hexagonal La₂O₃ with a bare (0001) surface, C atom (in C2H6N; bonded to 3 H and N) of the adsorbed product of the step SiMe3(NMe2) → SiMe3* + NMe2*, areal coverage of 0.83 per square nanometer | HSE06 ΔSCF on r2SCAN+rVV10 geometries (remark: not checked against measurements; the product may have lower forms; a little less sure, as it converged slowly) | C 1s core-electron binding energy (CEBE) relative to that of C with 3 H and one N as bonded neighbours in the free Me3SiNMe2 molecule: -1.44 eV
hydroxylated (-111) face of monoclinic-phase HfO₂ bearing 2.3 terminal and 2.3 bridging OH groups per square nanometer, C atom (in C6H18N3Zr; bonded to 3 H and N; one of 6 alike) of the adsorbed product of the step O-H* + Zr(NMe2)4 → O-Zr(NMe2)3* + HNMe2, areal coverage of 0.76 per square nanometer | r2SCAN ΔSCF on r2SCAN+rVV10 geometries (remark: not checked against measurements; the product may have lower forms) | C 1s core-electron binding energy shift (ΔCEBE) from C attached to 3 H and one N in gaseous Zr(N(CH3)2)4: -0.28 eV | initial-state term of the C 1s BE shift against C bonded to 3 H and N in tetrakis(dimethylamido)zirconium(IV) vapour: 0.53 eV | final-state (screening) part of the C 1s shift (relative to C bonded to 3 H and N in gaseous Zr(NMe2)4): -0.81 eV
bare α-Al2O3(0001), C atom (in C2H6N; bonded to 3 H and N; one of 2 alike) of reacted SiMe2(NMe2)2 (split into C4H12NSi (on Al and O) and C2H6N (on Al)), coverage 0.73 per nm² | PBEsol ΔSCF on r2SCAN+rVV10 geometries (remark: not checked against measurements; other products may be lower) | C 1s XPS chemical shift vs. C bonded to 3 H and one N in gas-phase BDMADMS: -1.10 eV
sinoite (disilicon dinitride oxide), pair made of a substitutional C impurity at the N site and a missing O atom, charge -1, atom: C with 3 Si at 1.75 to 1.76 Å, part of the defect | HSE06 ΔSCF on r2SCAN geometries (remark: such values missed their lab check) | C 1s core-level binding energy shift relative to substitutional C on the N site in charge state -1: 0.12 eV
bare W(110), C atom (bonded to 3 H and C; C-C 1.51 Å) of intact adsorbed acetone, coverage 0.88 per nm² | PBEsol ΔSCF on r2SCAN+rVV10 geometries (remark: not checked against measurements) | core-level C 1s binding-energy shift (relative to C bonded to 3 H and C in gaseous acetone, after adding the adsorbate-free surface's work function): -1.74 eV
amorphous SiO2 with 4.1 Si-CH3 per nm², C atom (in a molecule with no bond to the surface; bonded to 3 C and Hf; one of 2 alike) of intact adsorbed Hf(MeCp)2Me(OMe), coverage 0.69 per nm² | PBEsol ΔSCF on r2SCAN+rVV10 geometries (remark: not checked against measurements; one small patch, and a learned potential made the glass) | core-level C 1s binding-energy shift (relative to C bonded to 3 C and Hf in gaseous Hf(MeCp)2Me(OMe)): -0.92 eV
pristine p(2×2)-reconstructed Si(100) with buckled dimers, C atom (in CH3; bonded to 3 H, and to Si of the surface) of reacted SiMe3(OMe) (split into C3H9OSi (on Si) and CH3 (on Si)), areal coverage of 0.85 per square nanometer | r2SCAN ΔSCF on r2SCAN+rVV10 geometries (remark: not checked against measurements; other products may be lower) | core-level C 1s binding-energy shift (relative to C bonded to 3 H and O in gaseous SiMe3(OMe)): -3.27 eV | initial-state part of the C 1s shift (relative to C bonded to 3 H and O in gaseous SiMe3(OMe)): -0.85 eV | final-state (screening) part of the C 1s shift (relative to C bonded to 3 H and O in gaseous SiMe3(OMe)): -2.42 eV
amorphous InGaZnO₄ surface with OH at an areal density of 6.9 nm⁻², C atom (bonded to 2 H, C and In; one of 3 alike) of intact adsorbed InEt3, areal coverage of 0.86 per square nanometer | HSE06 ΔSCF on r2SCAN+rVV10 geometries (remark: not checked against measurements; one small patch, and a learned potential made the glass; the surface is metastable, as it has a lower form) | core-level C 1s binding-energy shift (relative to C bonded to 2 H, C and In in gaseous InEt3): -1.12 eV